Calculated properties

Calculations on the Σ43 (556)[1-10] symmetric tilt grain boundary in bcc W with RPBE (remark: not checked against measurements) yield a work of separation, W$_{sep}$ of 4.44 J m-2.
With rev-vdW-DF2, we obtain for a single Ru adatom on θ-TaN(0001), with a full layer of NH in the places of the next N (remark: the same calculation in r2SCAN+rVV10 missed its lab check on metal adatoms; an idealized termination; one such structure, met by chance) an atomic adsorption energy with respect to the isolated atom, once incorporated into or reconstructing the surface of -4.380 eV.